| formula | theory | remark | barrier height ΦBp [eV] |
|---|---|---|---|
| Al3Ir on amorphous SiO2 | r2SCAN with HSE06 band edges | a learned potential made the glass; doubtful | 5.34 |